First-principles data

[DFT (PBE)] CdBiS2Br (space group C2/m), (110) surface, 7.8 Å film: mean distance to the nearest neighbour = 2.590 Å, distance between the film's outermost nuclei = 7.135 Å, shortest distance between two atoms = 2.521 Å
[DFT (PBEsol)] Fe2P-type barium chloride, (10-10) face, 13.8 Å thick film: mean distance to the nearest neighbour = 3.035 Å, distance between the film's outermost nuclei = 12.47 Å, shortest distance between two atoms = 2.931 Å
[r2SCAN meta-GGA] NaCl-type lanthanum monoselenide, (110) face, 12.8 Å thick film: mean distance to the nearest neighbour = 2.993 Å, distance between the film's outermost nuclei = 10.90 Å, shortest distance between two atoms = 2.909 Å
[DFT (PBEsol)] FeNiB2 (iron nickel boride) (space group Pmn2_1, orthorhombic), (100) face, 6.1 Å thick film (remark: doubtful): mean distance to the nearest neighbour = 1.921 Å, distance between the film's outermost nuclei = 4.652 Å, shortest distance between two atoms = 1.794 Å
[DFT (PBEsol)] wurtzite aluminum phosphide, (10-10) face, 13.4 Å thick film: mean distance to the nearest neighbour = 2.334 Å, distance between the film's outermost nuclei = 11.57 Å, shortest distance between two atoms = 2.255 Å
[DFT (PBEsol)] Ru2CoNi intermetallic (space group Pmmm, orthorhombic), (110) face, 8.4 Å thick film: mean distance to the nearest neighbour = 2.481 Å, distance between the film's outermost nuclei = 6.267 Å, shortest distance between two atoms = 2.451 Å
[DFT (PBE)] ScAg2 intermetallic, slab cut parallel to the (100) plane, around 7 angstroms thick, outermost silver swapped out for gold: mean distance to the nearest neighbour = 2.803 Å, height between the outermost atoms = 5.155 Å, distance from a replaced site to the nearest atom of the rest of the film = 2.776 Å
[DFT (PBEsol)] HfZrSiGe (space group Pmn21), (100) surface, 5.7 Å film: mean distance to the nearest neighbour = 2.574 Å, distance between the film's outermost nuclei = 4.102 Å, shortest distance between two atoms = 2.470 Å
[DFT (PBEsol)] HfNiGeSi (space group P21/m), (010) surface, 5.5 Å film: mean distance to the nearest neighbour = 2.378 Å, distance between the film's outermost nuclei = 3.671 Å, shortest distance between two atoms = 2.236 Å
[DFT (PBEsol)] SiC (silicon carbide) (space group P6_3/mmc, hexagonal), (10-10) face, 9.9 Å thick film: mean distance to the nearest neighbour = 1.988 Å, distance between the film's outermost nuclei = 8.833 Å, shortest distance between two atoms = 1.953 Å
[DFT (PBE)] Cs2PdC2 (space group P-3m1), (11-20) surface, 11.5 Å film: mean distance to the nearest neighbour = 2.167 Å, distance between the film's outermost nuclei = 8.946 Å, shortest distance between two atoms = 1.271 Å
[DFT (PBEsol)] Ru2P (diruthenium phosphide) (space group Pnma, orthorhombic), (010) face, 7.7 Å thick film: mean distance to the nearest neighbour = 2.314 Å, distance between the film's outermost nuclei = 5.894 Å, shortest distance between two atoms = 2.277 Å